Calculated properties

At the PBE0-D3(BJ)//ωB97X-D3(BJ) level, the gas-phase dissociative ionization e⁻ + C5F12 → n-C4F9 + CF3⁺ + 2 e⁻ (parent molecule: perfluoropentane) shows a thermodynamic threshold energy at 0 K of 12.67 eV.
At the PBE0-D3(BJ)//ωB97X-D3(BJ) level, the gas-phase dissociative ionization e⁻ + TeMe(NHMe) → TeMe⁺ + NHMe + 2 e⁻ (remark: not checked against measurements) shows a thermodynamic threshold energy at 0 K of 10.19 eV.